Simulation summary

r2SCAN meta-GGA gives vacancy-assisted cobalt migration in RhSi in No. 62 (on Rh's site, paired with a vacancy of Rh, axes b < a < c) a net atomic charge of Co from Bader analysis, lowest-energy state of -0.04 e, a μ(Co) in the lowest-energy state of 1.25 μ_B, a defect relaxation volume in the ground state of -7.6 Å3, a shortest Co–Si interatomic distance in the most stable configuration of 2.36 Å and a shortest Co–Rh interatomic distance in the most stable configuration of 2.80 Å. r2SCAN meta-GGA predicts that cobalt replacing silicon (CoSi) in Ni2Si in No. 62 has a q_Bader(Co) of 0.27 e, a local magnetic moment on Co of 1.95 μ_B, a defect relaxation volume of 0.7 Å3, a nearest Co–Ni separation of 2.36 Å and a nearest Co–Si separation of 2.93 Å. r2SCAN on r2SCAN+rVV10 geometries gives a Co atom (bonded to 4 C and Co) of intact adsorbed Co2(CO)8 on CoSi2(111) (bare, Si-Co-Si termination) (coverage 0.91 per nm²) (remark: at best metastable, as a reacted form is lower; a charge-transfer final state, so the main line may lie higher) a final-state Bader charge of Co, including the core-hole charge of 0.41 e and a number of electrons gained by the adsorbate on core-hole formation from Bader analysis, which overestimates the charge transfer of 0.91. r2SCAN on r2SCAN+rVV10 geometries gives a Co atom (in C11H10Co2O5; bonded to 4 C, and to 2 Pt of the surface) of the adsorbed product of the step CCTBA → CO* + C11H10Co2O5* (CCTBA dissociates at its Co-C bond) on clean Pt(111) surface (coverage 0.94 per nm²) (remark: the program warned about the relaxation's electronic state; the product may have lower forms) a Q_Bader of Co (ground state) of 0.59 e, a final-state Bader charge of Co, including the core-hole charge of 0.41 e and a number of electrons gained by the adsorbate on core-hole formation from Bader analysis, which overestimates the charge transfer of 1.03. r2SCAN on r2SCAN+rVV10 geometries predicts that a surface Co atom (bonded to 9 Co, and to 2 C and Co of the adsorbate; 0.3 Å above the adsorbate-free surface's top heavy atom) beside the adsorbed product of the step CCTBA → CO* + C11H10Co2O5* (CCTBA dissociates at its Co-C bond) on clean Co(0001) surface (coverage 1.19 per nm²) (remark: the product may have lower forms) has a Q_Bader of Co (ground state) of 0.25 e, a final-state Bader charge of Co, including the core-hole charge of 0.11 e, a spin magnetic moment localised on the cobalt site in the ground state (GS) of 1.74 μ_B and a local spin magnetic moment on Co in the core-hole state of 0.35 μ_B. r2SCAN meta-GGA predicts that an extra Co atom in low-density amorphous SiO2 (charge +2, mean over cells' lowest sites) (remark: the glass is a bond-switching model) has a net atomic charge of Co from Bader analysis of 1.42 e and a total magnetic moment of 3 μ_B. r2SCAN on r2SCAN+rVV10 geometries gives a Co atom (bonded to 4 C, and to 2 Ir of the surface) of intact adsorbed dicobalt hexacarbonyl tert-butylacetylene on clean Ir(111) surface (coverage 0.63 per nm²) (remark: partly dissociated, with a bond stretched by over 18%; at best metastable, as a reacted form is lower) a Q_Bader of Co (ground state) of 0.55 e, a final-state Bader charge of Co, including the core-hole charge of 0.39 e and a number of electrons gained by the adsorbate on core-hole formation from Bader analysis, which overestimates the charge transfer of 0.96. r2SCAN on r2SCAN+rVV10 geometries gives a Co atom (bonded to 3 C and N, and to 3 Mo of the surface) of intact adsorbed Co(CO)3(NO) on clean Mo(110) surface (coverage 0.89 per nm²) a Q_Bader of Co (ground state) of 0.53 e, a final-state Bader charge of Co, including the core-hole charge of 0.38 e and a number of electrons gained by the adsorbate on core-hole formation from Bader analysis, which overestimates the charge transfer of 0.95.